First-principles data

crystal, symmetry, system, functional, remark, result
elementary step SiBr* + * → Br* + Si* on Mo(110) with 14.3 Si/nm² pre-adsorbed, -, surface cell area 1.12 nm², optB88-vdW//rev-vdW-DF2, "the same calculation in rev-vdW-DF2 missed its lab check on clean surfaces' barriers; the surface itself rearranges; the layer rearranges into a higher form than its reference, and a lower one may exist; a lower path, on which other bonds change too, may exist", transition-state energy relative to the separately adsorbed products 0.87 eV
underdense amorphous InGaZnO4 of density 5.24 g/cm³, -, "O atom (bonded to 1 Ga and 2 Zn; 3.16 Å from the defect) at interstitial H (charge -1; as a hydroxyl; nearest metals Zn at 2.3 Å, Zn at 2.6 Å, In at 2.9 Å, In at 3.0 Å and In at 3.3 Å)", DFT-r2SCAN, "not checked against measurements; a learned potential made the glass; metals trap two of the electrons, and in HSE06 such forms are almost never as stable as charge +1; without the cell's charged background, about 0.2 eV higher per unit of positive charge; with the core hole its sign may differ", initial-state contribution to the O 1s binding energy shift from the average over O atoms in the defect-free film -0.14 eV; initial-state ΔBE(O 1s) vs. the same atom without the defect -0.02 eV
α-cristobalite SiO2(101) surface with 4.9 single silanol groups per nm², -, "band of the skeletal bend at N bonded to two C and Hf (mixed with the torsion of CH3 bonded to N; Hf-N stretch of N bonded to two C and Hf; one mode per cell) at the reacting site after the step O-Hf(C5H5)(NMe2)2* → O-HfH(C5H5)(NMe2)* + MeN=CH2 (earlier: HfCp(NMe2)3 binds at O-H and loses NMe2 as HNMe2), cell area 1.6 nm²", rev-vdW-DF2, such values missed their lab check in r2SCAN+rVV10; the product may have lower forms, harmonic wavenumber 326 cm⁻¹
fcc Al Σ67(337)/[1-10] symmetric tilt GB, -, -, DFT-r2SCAN, not checked against measurements; a lower structure may exist; the work of separation may be too high; may depend on the cell's size, work of separation into two free surfaces 1.70 J/m²
S-doped Σ7 (21-30)[0001] symmetric tilt grain boundary of hcp Ru, -, one segregated atom for every 0.61 nm² of boundary, RPBE, only its sign in r2SCAN was checked against measurements; the host has moments that may be an artifact, "solute-induced change in the work of separation per solute atom in the Rice-Wang model, solute staying where cleavage leaves it (negative = embrittling) -2.21 eV"
H2O adsorbed on the Al/Co-terminated CoAl(110) surface, -, -, rev-vdW-DF2, this method missed its lab check on binding energies, "G_ads (harmonic), 10 Pa, 200 °C 0.61 eV; G_ads (harmonic), 10 Pa, 300 °C 0.82 eV; G_ads (harmonic), 10 Pa, 400 °C 1.02 eV"
diffusion of the pair of substitutional As and a vacancy on Si sites in bulk diamond-cubic Si, -, net charge 0 e, DFT-r2SCAN, not checked against measurements, migration barrier E_m 1.14 eV
SiCl2I/CoSi2(111) (Si-terminated), -, -, optB88-vdW//rev-vdW-DF2, the same calculation in rev-vdW-DF2 missed its lab check, "formation energy ΔE_f with respect to gaseous HCl, SiH4, HI and H2 -3.52 eV"
Ir, Fm-3m, "type A step (close-packed edge, {100}-type riser) between (111) terraces, single-layer height, without reconstruction", RPBE on rescaled PBEsol geometries, not checked against measurements; not resolved from the numerical error, "step-step interaction coefficient A (energy per unit length A/w², terrace width w) 269 meV Å"
fluorinated m-HfO2(-111) at a coverage of 18.3 F atoms nm⁻², -, "C atom (bonded to 2 C and N) of intact adsorbed aniline, surface coverage 0.76 nm⁻²", HSE06 ΔSCF on r²SCAN+rVV10 geometries, "its lab check passed, but had no case like this; the surface is metastable, as it has a lower form; a bond of the surface opens", "C 1s binding energy (referenced to the vacuum level of the adsorbate-free surface, calibrated to one measured line) 292.25 eV"
the gas-phase dissociative ionization e⁻ + nBuOH → nBu⁺ (rearranged) + OH + 2 e⁻, -, parent molecule: 1-butanol, CCSD(T)//ωB97X-D3(BJ), -, thermodynamic threshold (T = 0 K) 11.10 eV
amorphous gallium zinc oxide (Ga:Zn = 5:1 in atomic ratio) with interstitial hydrogen, -, independent structural model 1 with 174 atoms, HISS, a learned potential made the glass; not checked against measurements, "conduction band minimum minus the (+1/-1) transition level from the lowest formation energy over sites in each charge state (only the hydride included for -1) -0.07 eV; CTL (+1/-1) depth from the CBM, most stable site at each charge 0.08 eV"
gas-phase dissociative ionization e⁻ + GaBr3(SMe2) → GaBr3⁺ + Me2S + 2 e⁻, -, -, r²SCAN-D4//ωB97X-D3(BJ), not checked against measurements, thermodynamic threshold (T = 0 K) 11.34 eV
non-crystalline In-Zn oxide of metal composition In:Zn = 1:5, -, "Zn atom (with a share of the trapped electrons; neighbours O at 2.01, 2.05 and 2.21 Å; nearest metal Zn at 2.68 Å; 2.54 Å from the defect) at interstitial H (charge -1; as a hydroxyl; nearest metals In at 2.3 Å, Zn at 2.4 Å, Zn at 2.5 Å, Zn at 2.5 Å and Zn at 2.6 Å)", DFT-r2SCAN, "a learned potential made the glass; metals trap two of the electrons, and in HSE06 such forms are almost never as stable as charge +1", number of s electrons gained within the atom's sphere on introducing the defect 0.07
amorphous InGaZnO_x (In/Ga/Zn molar ratio 2/1/2), -, "O atom (bonded to 1 In and 3 Zn; 3.32 Å from the defect) at an O vacancy (charge 0; the missing O was bonded to 1 In and 2 Ga; nearest metals Ga at 1.6 Å, Ga at 1.6 Å, In at 2.7 Å, Ga at 3.2 Å and Zn at 3.3 Å)", DFT-r2SCAN, not checked against measurements; a learned potential made the glass; with the core hole its sign may differ, initial-state contribution to the O 1s binding energy shift from the average over O atoms in the defect-free film -0.15 eV; initial-state ΔBE(O 1s) vs. the same atom without the defect 0.07 eV
bare RuAl(110) surface, -, "surface Al atom (bonded to 6 Ru and 3 Al, and to Cl of the adsorbate; level with the adsorbate-free surface's top heavy atom; one of 2 alike) beside reacted Cl2 (split into 2 × Cl (on Al and Ru)), surface coverage 1.00 nm⁻²", PBEsol ΔSCF on r²SCAN+rVV10 geometries, "its lab check passed, but had no case like this; its calibration, in a metal, may not carry over; other products may be lower", "Al 2p3/2 binding energy (referenced to the Fermi level, calibrated to one measured line) 72.35 eV"
SiH2 on clean monoclinic ZrO2(-111), -, "coverage 0.75 × 10¹⁴ cm⁻², molecular state", r²SCAN+rVV10, a bond of the surface opens, shortest bond length between an H atom of the adsorbate and an Zr atom of the surface 2.25 Å; shortest bond length between an Si atom of the adsorbate and an O atom of the surface 1.62 Å; largest Δr(Si–H) upon adsorption -0.046 Å
"in-layer W_int in 2H-WSe2 (free-standing monolayer, ε_xx = ε_yy = −2%)", -, -, rev-vdW-DF2, the same atoms are lower as another defect; such values missed their lab check, (0/-1) charge transition level above the VBM 1.71 eV; (0/-1) charge transition level below the CBM -0.16 eV; ε(0/-1) − E_vac -3.53 eV; (-1/-2) charge transition level above the VBM 2.21 eV; (-1/-2) charge transition level below the CBM -0.67 eV; ε(-1/-2) − E_vac -3.02 eV
HfZrO4, Pc, "vacancy of Hf next to a vacancy of O, polar orthorhombic phase, Hf and Zr in alternate (001) planes, charge -3, spin 1/2, on the O site with 2 Hf and 1 Zr at a mean 2.11 Å, about C1 symmetry, nucleus: Hf with 6 O at 2.02 to 2.23 Å, 3.54 Å from the atom with the most spin", DFT-HSE06, hardly checked against measurements for such a metal; the isotropic part lacks core polarization, Hf-177 isotropic HFCC 103 MHz; ¹⁷⁷Hf anisotropic hyperfine parameter b (A∥ = a + 2b) 10.1 MHz
Ni substituting for Si at the metastable form of the coincidence interface of Si-terminated NiSi2(111) with O-terminated α-quartz SiO2(0001), -, "antisite on the Si sublattice at 2.0 Å from the interfacial plane, 0.88 nm² per antisite, 7:4 supercell matching, rotation 19.1°, in-plane strain in SiO2 of 2.4% and 2.4%", DFT-r2SCAN, "not checked against measurements; an idealized interface, with no sites tried inside the SiO2; the partner has distorted; the clean interface may be only metastable", energy change on moving the solute from a substitutional site in bulk NiSi2 to the segregation site 1.55 eV
"gadolinium-doped Hf0.5Zr0.5O2 in the polar Pca2_1 phase, Gd on 6.25% of cation sites with compensating V_O on 1.56% of O sites", -, "(001) film, 0% biaxial strain, Hf15Zr15Gd2O63 SQS cell, homogeneous polarization switching via the tetragonal phase", DFT-r2SCAN, the same calculation in r2SCAN+rVV10 missed its lab check; real films switch at far lower fields, "homogeneous-switching coercive field from the path's steepest slope, forward 10.7 MV/cm; backward-switching intrinsic E_c, from the steepest gradient of the energy–polarization path 8.2 MV/cm"
"AlN (wurtzite), Ca content 16.7% and Si content 16.7% of cation sites", -, "zero stress, one Al32Ca8Si8N48 special quasirandom structure (SQS)", DFT (LDA), -, longitudinal wave velocity along the c axis at constant electric displacement 9.68 km/s
zinc-blende Ge0.5Si0.5, F-43m, "Ru-for-Ge substitution, ordered cell, neutral defect", DFT-r2SCAN, -, Ru–Si interatomic distance (4 closest Si neighbours) 2.32 Å; Ru–Si bond-stretching force constant (4 nearest Si neighbours) 10.1 eV/Å²